Within RPA@r2SCAN, AgLaPt2Al2 (P-3m1) is found to have a formation energy from the elements of -0.9 eV atom⁻¹.
BaAlSnH (#156) was studied in RPA@r2SCAN, where its formation energy from the elements equals -0.6 eV atom⁻¹.
Within MS2, YGe₃ (#63) (remark: doubtful: it includes the strain energy of another functional's geometry) is found to have a formation energy from the elements of -0.5 eV atom⁻¹.
Within GGA-PBEsol, HfZrNi₄Si₄ (#67) (superlattice period 2 + 2) is found to have a formation energy from the elements of -0.9 eV atom⁻¹.
Within optB88-vdW, AuRhO₂ (#166) (remark: doubtful: it includes the strain energy of another functional's geometry) is found to have a formation energy from the elements of -0.7 eV atom⁻¹.
YLuGe₂ (#51) (superlattice period 1 + 1) was studied in optB88-vdW (remark: doubtful: the cell isn't fully relaxed), where its formation energy from the elements equals -0.8 eV atom⁻¹.
Within r²SCAN, NiAuCuIn (#131) is found to have a formation energy from the elements of -0.1 eV atom⁻¹.
Within BEEF-vdW, V₂InC (#194) is found to have a formation energy from the elements of -0.3 eV atom⁻¹.